Calculated properties

In at the (11-22)[1-100] symmetric tilt grain boundary in hcp Ru, one solute atom per 0.95 nm² by RPBE (remark: only its sign in r2SCAN was checked against measurements) => Rice-Wang ΔW$_{sep}$ per solute, most favorable free-surface site on either side of the fracture (< 0 embrittling) -2.04 eV
clean Rh(111) surface after uptake of 16.1 S atoms/nm², reaction S(g) → S(surface), surface unit cell of 0.75 nm² by r2SCAN+rVV10 (remark: this method missed its lab check; a rebuilt layer, which a real surface needn't reach; r2SCAN+rVV10's magnetism here may be an artefact) => avg. reaction energy, zero to current coverage -4.53 eV
o-HfO$_2$ (space group Pca2$_1$, #29), tungsten replacing hafnium, charge +1, spin 1/2, about C1 symmetry, nucleus: Hf with 7 O at 2.03 to 2.26 Å, 3.47 Å from the atom with the most spin by PBEsol on HSE06 geometries (remark: hardly checked against measurements for such a metal; the electron may be partly the host's own; the isotropic part lacks core polarization) => ¹⁷⁷Hf Fermi contact hyperfine interaction 14.6 MHz, ¹⁷⁷Hf dipolar HFC A$_{dip}$ (A∥ = A$_{iso}$ + 2A_dip) 0.30 MHz
In-Ga-Zn oxide (amorphous, 3:1:1 metal atomic ratio), O atom (bonded to 3 In; 3.43 Å from the defect) at interstitial H (charge -1; as a hydroxyl; nearest metals In at 2.4 Å, In at 2.7 Å, In at 2.7 Å, In at 3.0 Å and Ga at 3.2 Å) by r2SCAN (remark: such values missed their lab check; a learned potential made the glass; the structure isn't a minimum in HSE06; it may ionize in a larger cell; metals trap two of the electrons, and in HSE06 such forms are almost never as stable as charge +1) => ¹⁷O quadrupole coupling C_Q (eQV_zz/h) 3.62 MHz, EFG asymmetry parameter η 0.70
amorphous oxide of Ga and Zn in the atomic ratio 2:1, Zn atom (with a share of the trapped electrons; neighbours O at 1.99, 2.02 and 2.26 Å; nearest metal Ga at 2.41 Å; 2.09 Å from the defect) at an O vacancy (charge 0; the missing O was bonded to 2 Ga and 2 Zn; nearest metals Zn at 2.1 Å, Ga at 2.2 Å, Ga at 2.2 Å, Zn at 2.3 Å and Ga at 3.5 Å) by HSE06 ΔSCF on r2SCAN geometries (remark: not checked against measurements; a learned potential made the glass) => Zn 2p binding energy relative to the average for zinc in the defect-free film -0.02 eV
hydroxylated α-cristobalite SiO$_2$(101) (single silanols, 4.9 OH/nm²), C atom (in C9H24N3O3Zr; bonded to 3 H and N; one of 3 alike) of the adsorbed product of the step O-Zr(NEtMe)3* + O3 → O-Zr(NEtMe)2(NMeCHMe-OOOH)* (earlier: Zr(NEtMe)4 binds at O-H and loses NEtMe as HNEtMe), adsorbate coverage of 0.61 per nm² by r2SCAN ΔSCF on r2SCAN+rVV10 geometries (remark: its lab check passed, but had no case like this; the product may have lower forms) => BE(C 1s) relative to E$_{vac}$ of the surface prior to adsorption (single-line experimental calibration) 290.70 eV
polar orthorhombic (Pca21) ZrO2 with Mg on 3.12% of the cation sites and Ta on 6.25% of the cation sites, stress-free, one quasi-random Zr29Ta2MgO64 cell, lowest unconstrained path found for polarization reversal in 32 formula units by r2SCAN+rVV10 => cell volume per cation at the saddle point 33.77 Å^3, calculated E$_{gap}$ (at the transition state) 4.36 eV
alpha-Al$_2$O$_3$ (space group R$\bar{3}$c, #167), pair made of lanthanum replacing aluminum and copper in an interstitial position, charge 0, spin 1/2, about C1 symmetry, nucleus: Al with 5 O at 1.81 to 1.99 Å and 1 Cu at 2.17 Å, 2.17 Å from the atom with the most spin by DD-PBE0 on HSE06 geometries (remark: this charge is never the stable one) => ²⁷Al quadrupolar coupling constant -12.5 MHz, net spin within the atom's Voronoi cell 0.206 electrons
am-Ga$_2$O$_3$, O atom (of a hydroxyl; neighbours Ga at 1.88 Å (which has 4 O), Ga at 1.94 Å (5 O); H at 0.976 Å; 0.98 Å from the defect) at interstitial H (charge +1; as a hydroxyl; nearest metals Ga at 2.4 Å, Ga at 2.5 Å, Ga at 3.0 Å, Ga at 3.1 Å and Ga at 3.2 Å) by r2SCAN (remark: such values missed their lab check; a learned potential made the glass) => ¹⁷O quadrupole coupling C_Q (eQV_zz/h) 8.00 MHz, EFG asymmetry parameter η 0.79
an N vacancy with added H near the interface of Si3N4 on Si(001), 2.1 Å into the amorphous Si3N4 from interface 1 by HSE06 (remark: one site in one model; one charge is only metastable; the glass itself may hold the carrier; the passivant doesn't stay bonded at the defect; includes a wider rearrangement of the stack; the defect moves or rebonds away from this site; this method missed its lab check) => ε(+2/0) − E$_{VBM}$, Si -0.59 eV
WCl$_5$(g) + 5 Zn(C$_2$H$_5$)$_2$(g) -> W(s) + 5 Zn(C$_2$H$_5$)Cl(g) + 5 C$_2$H$_4$(g) + 5/2 H$_2$(g) by ωB97M-V with measured sublimation enthalpies (remark: this method missed its lab check) => heat of reaction at 298 K (ΔH) -1.58 eV
wurtzite AlN (space group P6$_3$mc, #186), pair made of zirconium replacing aluminum and a vacant aluminum site, charge -1, spin 1/2, about C1 symmetry, nucleus: Zr with 5 N at 1.93 to 2.52 Å, part of the defect, 4.27 Å from the atom with the most spin by r2SCAN on HSE06 geometries (remark: the sign means little, as η is near 1) => ⁹¹Zr quadrupole coupling constant C$_Q$ -39.4 MHz
amorphous In-Ga-Zn oxide (In:Ga:Zn = 2:1:2), O atom (bonded to 1 In, 1 Ga and 2 Zn; 3.93 Å from the defect) at interstitial H (charge +1; as a hydroxyl; nearest metals Zn at 2.5 Å, Ga at 2.5 Å, Zn at 2.5 Å, In at 2.7 Å and In at 2.7 Å) by r2SCAN (remark: not checked against measurements; a learned potential made the glass; includes a lasting rearrangement of the glass; without the cell's charged background, about 0.2 eV higher per unit of positive charge; with the core hole its sign may differ) => O 1s BE shift (initial state only) vs. mean O BE of the defect-free film -0.14 eV, initial-state O 1s core-level binding energy shift relative to the same atom in the defect-free structure -0.11 eV
wurtzite GaN (space group P63mc), Cd on Ga's site next to Si on Ga's site, charge +1, spin 1/2, about C1 symmetry, nucleus: N with 3 Ga at 1.95 Å and 1 Cd at 2.27 Å, with the most spin by HSE06 => isotropic hyperfine parameter A$_{iso}$ of ¹⁴N 21.4 MHz, ¹⁴N anisotropic hyperfine constant b (A∥ = a + 2b) 27.9 MHz, ¹⁴N NQCC 3.83 MHz, EFG asymmetry parameter η 0.04, net spin within the atom's Voronoi cell 0.578 electrons, s contribution to the site's PAW-sphere spin magnetisation 0.015 electrons
atomic phosphorus adsorbed on the Al–Ni-terminated (110) surface of NiAl, 1.4 P/nm², most stable site by BEEF-vdW on rescaled rev-vdW-DF2 geometries (remark: the same calculation in rev-vdW-DF2 missed its lab check on pure metals) => energy of adsorption per phosphorus atom from PH$_3$ gas with 3/2 H$_2$ gas given off (negative for an exothermic process) -0.89 eV
wurtzite ZnO (space group P63mc), Pb on Zn's site, charge +1, spin 1/2, about C3v symmetry, nucleus: Zn with 4 O at 1.95 to 2.00 Å, 3.32 Å from the atom with the most spin, mean of 3 alike by r2SCAN on HSE06 geometries (remark: the isotropic part lacks core polarization) => isotropic part of the zinc-67 hyperfine coupling -2.75 MHz, Zn-67 anisotropic HFCC A$_{dip}$ (A∥ = A$_{iso}$ + 2A_dip) 0.28 MHz
intermetallic AuAl$_2$ (space group Fm$\bar{3}$m, #225), substrate-free layer, 0.42 nm thick, parallel to the (110) plane, 2-layer slab by PBEsol on rescaled r2SCAN geometries => density of states at the Fermi level 0.345 states/(eV atom)
interstitial O near the interface of amorphous HfO2 on amorphous SiO2, 1.0 Å into the amorphous HfO2 from interface 2, bonded to 2 Hf + 1 O at charge +2, bonded to 2 Hf + 1 Si at charge -2 by HSE06 (remark: one site in one model) => total spin moment in charge state +1 1 μB, distance from the O atom to its nearest bonded neighbour, O, charge state +1 1.444 angstrom, intrinsic atomic orbital charge, O atom, q = +1 -0.41 e, largest Hirshfeld-projected spin on any one atom, an O atom, charge state +1 0.56 μB
single W adatom on Ir(111) covered by one pseudomorphic Rh layer by r2SCAN+rVV10 (remark: not checked against measurements; the program warned about an electronic state; the added element's arrangement is assumed) => lowest-barrier direction's hop activation energy 0.559 eV
argutite (GeO$_2$), copper replacing germanium, charge -2, spin 1/2, about C2h symmetry, nucleus: O with 2 Ge at 1.79 Å and 1 Cu at 2.05 Å, 2.05 Å from the atom with the most spin, mean of 2 alike by HSE06 => Fermi contact hyperfine coupling a$_{iso}$ of ¹⁷O -2.28 MHz, electron–nuclear dipolar coupling constant T for ¹⁷O (A∥ = A$_{iso}$ + 2T) -1.72 MHz, ¹⁷O quadrupole coupling constant 6.97 MHz, EFG asymmetry parameter η 0.85, net spin within the atom's Voronoi cell 0.002 electrons, site-projected net spin of p character (PAW sphere) 0.004 electrons
SiO2 on 4H-SiC(1-100), C atom (bonded to 1 C at 1.34 Å and 3 Si at 1.96 to 1.99 Å; bonded to the added C; 0.2 Å into the 4H-SiC from the interface) at interstitial C (charge +1; spin moment 1 μB; 1.1 Å into the amorphous SiO2 from the interface) in a stack by PBEsol ΔSCF on HSE06 geometries (remark: atoms' shifts narrowly missed their lab check; one small model of the interface; includes a wider rearrangement of the stack; atoms move off their sites) => initial-state part of the defect-induced C 1s BE shift (same atom, with vs. without the defect) 0.91 eV, final-state relaxation contribution to the C 1s BE shift vs. the same atom with no defect 0.21 eV
O dangling bond (backed by three Hf) with added H near the interface of amorphous HfO2 on monolayer WS2, within non-crystalline HfO$_2$, 1.9 Å from interface no. 1 by HISS (remark: one site in one model; a lower structure may be missing; not checked against measurements) => passivation reaction energy (negative if exothermic) exchanging atoms with H$_2$ molecules at a Fermi level at mid-gap of monolayer WS$_2$ -1.33 eV
gallium antimonide GaSb (space group F$\bar{4}$3m, #216), primary knock-on antimony atom, 4-fold coordinated by Ga, 144 atoms in the cell, 0 K, knock-on direction ≈3° from [$\bar{1}$$\bar{1}$$\bar{1}$] and 3° from an outward bond vector, Ga atom 2.6 Å ahead and 0.1 Å off that line, one run with recoil energy 8.29 eV by HSE06 on r2SCAN geometries (remark: not checked against measurements) => highest potential energy of any trajectory frame, referenced to the ideal crystal 6.82 eV
TiSi$_2$O$_6$ in non-crystalline form, one HCl molecule, at one cell's bottleneck, in a ring of 1 Ti, 7 Si and 8 O atoms, centred 1.75 Å from the nearest atom of the undisturbed glass, closest contact H to O 1.73 Å by r2SCAN on r2SCAN+rVV10 geometries (remark: not checked against measurements; a learned potential made the glass; for the intact gas, which may also react with the glass) => E$_{TS}$ − E$_{gas}$ for permeation (TS: highest point of the easiest path through the glass, gas: free-gas reference state) 1.55 eV, migration energy E$_m$ (deepest site to the peak of the lowest-barrier path across the glass) 1.84 eV
GaF3(01-12) at its fivefold site, reaction Ga(C2H5)3* → Ga vacancy + Ga(C2H5)3(g) at a top Ga atom (originally bonded to 5 F), 2.01 nm² cell by RPBE//r2SCAN+rVV10 (remark: not checked against measurements; a state may be metastable) => energy required for desorption of the etch product 0.93 eV
third transition state in the aqueous cleavage of the Si-N bond of Si(NHSiH3)2(NH2)-NHSiH3 (a cluster model of silicon nitride) by HO2⁻ (keeping its O-O bond), 3 further explicit waters, etchant at 1 mol/L, associative path; at this point: Si-N breaks by ωB97M-V/SMD//B3LYP-D4 => Wiberg bond index (WBI) for the Si-N bond to the departing group 0.23, IAO atomic charge at the Si centre 1.71 e, IAO atomic charge on the departing N atom -0.99 e
zircon-type ZrSiO$_4$, carbon in an interstitial position, chemical potentials referenced to the elemental phases by r2SCAN with HSE06 band edges (remark: a lower state may be missing; not checked against measurements) => defect formation energy at mid-gap 6.75 eV, energetically most favorable charge state, Fermi level halfway between VBM and CBM 0.00 e
4H-SiC (space group P63mc), C on Si's site next to Mg on Si's site, on the hexagonal site of Si and the quasi-cubic site of Si, net spin 2 μB at charge 0 and 1 μB at charge -1, in a metastable form at charge -1 by r2SCAN (remark: the spin is unsure; such values missed their lab check) => ΔE$_{rel}$ at q = 0, initial geometry q = -1 0.21 eV, Huang-Rhys parameter for charge state 0, from the relaxed geometry of charge state -1 2.9, effective phonon frequency ħΩ for charge state 0 in the 0/-1 configuration coordinate diagram 57 meV, ΔE$_{rel}$ at q = -1, initial geometry q = 0 0.26 eV, Huang-Rhys parameter for charge state -1, from the relaxed geometry of charge state 0 3.3, effective phonon frequency ħΩ for charge state -1 in the 0/-1 configuration coordinate diagram 67 meV
Ge(100)-(2×1), with one H on each dimer atom, reaction Ge-H* + ZrCl4 → Ge-ZrCl3* + HCl (ligand exchange on a hydrogen-ended surface), 1.28 nm² cell by transition-state theory on ωB97M-V//r2SCAN+rVV10 (remark: not checked against measurements; the products lie above the transition state) => log10 of the number of barrier crossings per second per free site from the gas at 1 Torr, 100 °C -11.5, log10 of the number of barrier crossings per second per free site from the gas at 1 Torr, 200 °C -8.7, log10 of the number of barrier crossings per second per free site from the gas at 1 Torr, 300 °C -6.8, log10 of the number of barrier crossings per second per free site from the gas at 1 Torr, 400 °C -5.5, log k (base 10, s⁻¹) referenced to the adsorbed state, T = 100 °C -8.6, log k (base 10, s⁻¹) referenced to the adsorbed state, T = 200 °C -4.0
the reaction SiHCl3* → SiHCl2* + Cl* on Co/Si-terminated CoSi(100) precovered with 0.6 iPr-dad per nm², 1.56 nm² cell, iPr-dad: 1,4-diisopropyl-1,4-diazabutadiene by rev-vdW-DF2 (remark: this method missed its lab check on clean surfaces' barriers) => forward activation barrier from the adsorbed reactant 0.47 eV, reverse E$_a$ relative to isolated adsorbed products 0.82 eV, transition-state energy relative to the gas-phase reactant -1.35 eV